Calculated properties

[RPBE-D3(0) on r²SCAN+rVV10 geometries] single S atom, free-standing graphene, 21.8° tilt grain boundary of 5- and 7-rings (remark: barely checked against measurements; a lower site may be missing): energy released on binding the free atom at its most stable site = 1.15 eV, energy relative to an adatom on the pristine sheet, at its deepest site = -0.54 eV
[PBEsol on rescaled r²SCAN geometries] palladium silicide (P-62m, No. 189), helium trapped by the silicon vacancy, most stable of the inequivalent Si sites, He next to 9 Pd, Si vacancy formation counted, references He gas and pure Si (remark: not checked against measurements): solution energy E_sol excluding zero-point energy = 4.23 eV, heat of solution with the ZPE correction calculated in r2SCAN = 4.29 eV
[harmonic transition-state theory on r²SCAN+rVV10//rev-vdW-DF2] reaction Ru(cymene)(tmm)* → Ru(cyclo[C(CH(CH3)2)CHCHC(CH2)CHCH])(tmm)* + H* on Ru(0001) precovered with 7.5 CO per nm², 1.59 nm² cell, cymene: p-cymene, tmm: trimethylenemethane (remark: the same calculation in rev-vdW-DF2 missed its lab check on clean surfaces' barriers; may be too fast, as any rise to the separated fragments isn't counted): decadic logarithm of the forward rate coefficient in s⁻¹ at 200 °C = 7.5, decadic logarithm of the forward rate coefficient in s⁻¹ at 300 °C = 8.2, decadic logarithm of the forward rate coefficient in s⁻¹ at 400 °C = 8.7
[rev-vdW-DF2//r²SCAN+rVV10] CaO (100) surface, no adsorbates, ligand transfer O* + Hhfac → O-H* + hfac*, which hands hfac to a top Ca atom (originally bonded to 5 O), 1.37 nm² slab cell (remark: not checked against measurements): reaction energy relative to the separated reactants = -2.68 eV
[GGA-PBEsol] amorphous HfO2 surface carrying 6.7 × 10¹⁴ OH/cm², band of the Hf-O stretch of OH bonded to two Hf (the higher in wavenumber of 2 such; 2 modes per cell) at the reacting site after the step O-HfCl3* + H2O → O-HfCl2(OH)* + HCl (earlier: HfCl4 binds at O-H and loses Cl as HCl), 1.2 nm² per periodic cell (remark: not checked against measurements; one small patch, and a learned potential made the glass; the product may have lower forms; less sure, as it couples to atoms that were held): infrared intensity I_⊥ (per cell, field perpendicular to the surface plane) = 17 km/mol
[ωB97M-V//ωB97X-D3(BJ)] reactant adduct in the vapor-phase protolysis step WOF4 + CH3CH2OH → WO(CH3CH2O)F3 + HF, singlet state (remark: not checked against measurements): relative enthalpy ΔH at 298 K (isolated reactants taken as zero) = -91.2 kJ mol⁻¹
[DD-PBE0 on HSE06 geometries] HZO (Pc, No. 7), Rh_Hf defect, polar orthorhombic phase, Hf and Zr in alternate (001) planes, charge +1, spin 1, about C1 symmetry, nucleus: O with 1 Rh at 1.80 Å, 1 Hf at 2.48 Å and 1 Zr at 2.51 Å, 1.8 Å from the atom with the most spin: ¹⁷O Fermi contact term = -21.3 MHz, ¹⁷O dipolar hyperfine coupling T (A∥ = a_iso + 2T) = 24.5 MHz, ¹⁷O quadrupolar coupling constant C_Q = 2.52 MHz, local spin population from Voronoi analysis = 0.602 electrons
[LAK on r²SCAN geometries] Ga-Zn-O in the amorphous phase (Ga:Zn at. ratio 2:1), H atom (neighbours Ga at 1.60 Å (which has 3 O), Zn at 1.93 Å (3 O); nearest O at 2.73 and 2.74 Å) at an O vacancy holding two H (charge 0; as two H on metals; the missing O was bonded to 2 Ga and 2 Zn; nearest metals Ga at 2.2 Å, Ga at 2.4 Å, Zn at 2.5 Å, Zn at 2.6 Å and Ga at 3.6 Å) (remark: such values missed their lab check, which had only other elements; a learned potential made the glass): electric quadrupole coupling constant C_Q of the ²H nucleus = 0.068 MHz, EFG asymmetry parameter η = 0.29
[r²SCAN on HSE06 geometries] zinc-blende indium phosphide, (Si_In–O_P) defect complex, charge +1, spin 1/2, about Cs symmetry, nucleus: In with 4 P at 2.55 to 2.59 Å, 4.19 Å from the atom with the most spin, mean of 2 alike (remark: this charge is never the stable one): local spin population from Voronoi analysis = 0.007 electrons
[r²SCAN] N on O's site with added F near the interface of amorphous Al2O3 on amorphous InGaZnO4, 6.5 Å into the amorphous InGaZnO4 from interface 1 (remark: one site in one model; includes a wider rearrangement of the stack; an unsure charge correction; its depth differs with its charge; not checked against measurements): dissociation energy for release of a free F atom, defect charge q = +6 in both initial and final states = 5.15 eV, fluorine binding energy (positive when bound, relative to the free atom) for E_F at the top of the valence band of amorphous InGaZnO4 = 3.88 eV
[GGA-PBEsol] BaTiO3 in the perovskite structure with 1 La and 1 Al substituting for Ba and Ti, respectively, per 8 f.u., 1 SQS cell, unstressed, sp. gr. R3m, a_pc ≤ b_pc ≤ c_pc (remark: the same calculation in PBEsol on the r2SCAN+rVV10 structure missed its lab check): ε_∞ along a = 6.04, ion-clamped dielectric constant along b = 6.04, optical dielectric constant along the c axis = 6.04
[rev-vdW-DF2//r²SCAN+rVV10] otherwise Cl-passivated Ge(001)-2×1 surface, reaction GeH2(g) → GeH2* (addition to dangling bonds; the Ge atom bridges the two sites) at the two atoms of one dimer (bare Ge and bare Ge), in-plane supercell area 2.56 nm² (remark: not checked against measurements): reaction energy from separated reactants to product = -2.19 eV